At the PBEsol level, Co6NiGe4 [P3m1] shows an a-axis lattice constant of 3.917 Å, a cell length c of 9.790 Å, a ρ of 8.970 g/cc and an average nearest-neighbor distance of 2.322 Å. According to r2SCAN+D3(BJ), Pt2SnSSe5 [P3m1, #156] (biaxially strained by +3% in the (0001) plane) has a strain along the (0001) plane normal of -5.212 %. According to r2SCAN, Al6Rh2IrCo2Ru [Pmm2, #25] (Pmm2 atomic arrangement with 17% mixed pairs) has an average volume per atom of 12.7 Å³ per atom. According to PBEsol+D3(BJ), LiS [P63/mmc, #194] has a bulk elastic modulus of 46 GPa.